Calculated properties

When Pb2ZrTiO6 [Amm2] is calculated with PBEsol, the formation energy from the elements is -2.44 eV/atom.
When the (100) face of hafnium titanium nitride (HfTiN2) [P4/nmm] (4.7 Å film) is calculated with rev-vdW-DF2, the density of electronic states g(E) within roughly 0.2 eV on either side of the Fermi level is 0.527 states/eV per atom.
We ran MACE-MPA-0+D3(BJ) (machine-learned potential) on P replacing S (3-fold site) in a sheet of Bi4S3Te3 (1 in 6) and found that its ΔE_sub is 1.40 eV.
We ran r²SCAN+D3(BJ) on a 2D sheet of SSeSn [Pm] (1 layer) and found that its mean nearest-neighbor separation is 2.614 Å, its thickness d from the bottommost to the topmost atom is 3.257 Å, its unit cell dimension a is 3.743 Å and its b-axis lattice constant is 12.93 Å.
We ran LDA on a (11-20) slab of intermetallic LiPd (about 10 Å thick) and found that its calculated band gap Eg is 0.00 eV.
We ran r²SCAN+rVV10 on a 2D sheet of Br2Cl2MnNi [C2/m] (1 layer) and found that its largest single-site spin moment (m_max) is 4.438 μ_B.
When a neutral Ba vacancy (4-fold site) in Ba3Au2 [R-3] (30-atom cell, Ba-rich) is calculated with PET-MAD-S 1.6 (machine-learned potential), the E_form is 1.54 eV.
We ran PET-OMat-S (machine-learned potential) on CMo3N3Ta [P3m1] and found that its GH is 208.0 GPa, its Young's modulus E in the Hill approximation is 519.6 GPa, its elastic stiffness constant C11 is 576.9 GPa, its elastic stiffness constant C12 is 210.7 GPa, its elastic stiffness constant C13 is 203.8 GPa and its elastic stiffness constant C33 is 727.8 GPa.
When the (11-20) CuPt-ordered AlAs2Ga surface (10.1 Å film) is calculated with HSE06@PBE, the calculated band gap Eg is 1.35 eV.
When the (11-20) CSZr2 MAX phase surface (5.1 Å film) is calculated with r²SCAN+rVV10 (remark: doubtful: it includes the strain energy of another functional's geometry), the surface formation energy is 2.52 J/m².
When the (001) surface of α-cristobalite SiO2 [P43212] (5.3 Å film) is calculated with HSE06@PBE, the calculated band gap Eg is 5.29 eV. Measurements on bulk SiO2 (amorphous, fused silica) find a band gap of 9.0 eV (298 K).
We ran PBE on yttrium gallium aluminum oxide (YGaAl2O6) [R3] and found that its hole effective mass mh* harmonically averaged over directions is 2.371 mₑ and its energy of mixing ΔE_mix (reference states: GaAlO3 and YAlO3, both in space group R32) is -13.74 meV/atom.
When a neutral vacancy on the Bi sublattice in demicheleite-(I) (BiIS) [Pnma] (24-atom cell) is calculated with LAK, the cell spin magnetic moment is 1 μ_B and the largest single-site spin moment (m_max) is 0.259 μ_B.
When a neutral vacancy on the Ga sublattice in CuPt-ordered GaInSb2 (28-atom cell, from the pure elements) is calculated with PET-MAD-S 1.6 (machine-learned potential), the E_form is 2.39 eV.
When a 2D sheet of Pt3S2Se6Sn is calculated with PBEsol, the mixing energy relative to isostructural Pt2SSe3 and Sn2SSe3 sheets is -8.215 meV/atom.
We ran PET-OMat-S (machine-learned potential) on the (11-20) surface of CoCu [R-3m] (6.2 Å film) and found that its surface formation energy is 2.02 J/m².
When intermetallic SrCaZr2Al8 [Cm] is calculated with PBEsol, the density of electronic states g(E) within roughly 0.4 eV on either side of the Fermi level is 0.482 states/eV per atom.
When Al substituting for Si (site 3 of 3) in Sn2Si3CGe4 [Imm2] (1 in 9) is calculated with LDA (remark: doubtful: it includes the strain energy of another functional's geometry), the ΔE_sub is 0.01 eV.
We ran PBEsol on the (0001) A-type Lu2O3 surface [P-3m1] (5.7 Å film) and found that its calculated minimum direct energy gap is 3.538 eV. In experiments on bulk Lu2O3 (cubic, Ia-3), the band gap is 5.8 eV.
We ran r2SCAN on a (001) slab of intermetallic MgHg2 (about 14 Å thick (on the ordered crystal's own axes), with Ag for the outermost Hg) and found that its electron work function is 4.07 eV.
When a neutral vacancy on the B sublattice (site 2 of 3) in molybdenum boride (MoB2) [P63/mmc] (48-atom cell) is calculated with PBEsol, the density of electronic states g(E) within roughly 0.4 eV on either side of the Fermi level is 0.294 states/eV per atom.
We ran PBE on titanium platinum nickel silicide (Ti2PtNiSi2) [Pmc21] and found that its formation energy from the elements is -0.94 eV/atom.
When Mn replacing Cu in copper thallium telluride (Cu2TlTe2) [I4/mmm] (1 in 10) is calculated with LDA, the density of electronic states g(E) within roughly 0.4 eV on either side of the Fermi level is 0.376 states/eV per atom, the spin polarization P close to the Fermi level is 5.58 %, the cell spin magnetic moment is 3.978 μ_B and the largest single-site spin moment (m_max) is 4.168 μ_B.
When GeLi6MoO8 [P2] is calculated with PBEsol (remark: doubtful: it includes the strain energy of another functional's geometry), the formation energy from the elements is -2.11 eV/atom.
When the (100) surface of CuSe2 [Pnnm] (15.0 Å film) is calculated with r²SCAN+rVV10 (remark: doubtful: it includes the strain energy of another functional's geometry), the surface formation energy is 0.63 J/m².
We ran HSE06 on PbSnSTe [R3m] and found that its calculated band gap Eg is 0.31 eV.
When the (11-20) AlAsGaSb surface [P3m1] (6.3 Å film) is calculated with r2SCAN, the ionisation energy is 5.29 eV.
We ran HSE06@PBE on MgHgI4 [P21/m] and found that its calculated band gap Eg is 2.53 eV.
We ran PET-OMat-S (machine-learned potential) on tin silicide (SnSi7) [C2/m] and found that its formation energy from the elements is 0.08 eV/atom.
When the (11-20) Cd5S3Se2 surface [R3m] (8.4 Å film) is calculated with SCAN (remark: doubtful: it includes the strain energy of another functional's geometry), the surface formation energy is 0.40 J/m².
We ran r²SCAN+D3(BJ) on the (10-11) face of lutetium indium oxide (LuInO3) [R-3] (9.2 Å film) (remark: doubtful: it includes the strain energy of another functional's geometry) and found that its surface formation energy is 2.13 J/m².
We ran r2SCAN on a neutral Tl vacancy in CsCl-type CaTl [Pm-3m] (32-atom cell) and found that its average outward breathing displacement of the defect's nearest neighbours is -0.037 Å and its maximum atomic displacement in the host lattice is 0.037 Å.